1. orthorhombic MnCrN2F2 (Cmmm, no. 65), 1 + 1 superlattice: PBEsol mean nearest-neighbour (NN) distance of manganese for a coordination number of 6 2.083 Å